Calculated properties

## trigonal CoINaO6 (P312, No. 149)
r²SCAN shifted to the HSE06 gap results
ordinary index no at 589 nm (E ⊥ c): 2.24
refractive index n in the crystallographic c direction at λ = 589 nm: 1.93

## Ra2NbF8 (Cm)
r2SCAN results
electron effective mass along the c axis: 9.2 mₑ

## tetragonal Fr4HfTe4 (I-42m, No. 121)
r²SCAN+rVV10 shifted to the HSE06 gap results
ordinary index no at 589 nm (E ⊥ c): 2.26
refractive index n in the crystallographic c direction at λ = 589 nm: 2.27

## tetragonal Ga2PdV (P4/mmm, No. 123)
r2SCAN results
C_abs/V of a small sphere in water (400–700 nm): 12 μm²/μm³
C_abs/V of a small sphere in water (700–1350 nm): 3.7 μm²/μm³

## C13H11AgClN3 (P-1)
r²SCAN+rVV10 results
me* at 15° from [10−1]: 3.4 mₑ
me* at 5° from [101]: 13 mₑ
conduction-band effective mass at 7° to the b direction: 25 mₑ

## cubic AuFe4Rh (F-43m, No. 216)
r2SCAN results
remark: metallic, and in good metals electrons carry most of the heat
Pugh's ratio B/G: 2.16
longitudinal sound velocity vL: 5.16 km s⁻¹
transverse sound velocity: 2.76 km s⁻¹
vm: 3.08 km s⁻¹
θD: 389 K
glass limit of κ_lat: 1.1 W m⁻¹ K⁻¹

## triclinic C16H18O4 (P-1, No. 2)
r²SCAN+rVV10 results
mean atoms-in-molecules (AIM) basin volume for C: 7.3 Å³
mean atoms-in-molecules (AIM) basin volume for H: 6.0 Å³
mean atoms-in-molecules (AIM) basin volume for O: 17.2 Å³

## trigonal Cl6KNaRu (P-31c, No. 163)
r²SCAN+rVV10 results
volume: 27.4 A^3/atom